Computed values

## cubic Laves phase lanthanum dialuminide [Fd-3m, No. 227]
HISS results
computed band gap: 0.00 eV
expt.: band gap = 0 eV (a metal, no gap)

## Mo6Al7 [R-3m, No. 166]
optB88-vdW results
computed band gap: 0.00 eV